Simulation summary

Calculations on interstitial C near the interface of SiO2 on the polar faces of 4H-SiC (model 3) (1.3 Å into the amorphous SiO2 from interface 1, the Si face, (0001), of 4H-SiC against SiO2, bonded to 1 O + 1 Si at charge +2, bonded to 1 O + 2 Si at charge -2) with r2SCAN (remark: one site in one model; includes a wider rearrangement of the stack; the same calculation in HSE06 missed its lab check) yield a (+1/0) charge transition level above the VBM of 4H-SiC of 0.06 eV and a (0/-1) charge transition level above the VBM of 4H-SiC of 2.45 eV.